Simulation summary

HSE predicts that Hf2ZrO (space group Pnna) has a density of states within about 0.4 eV of the Fermi level of 0.324 states/eV per atom.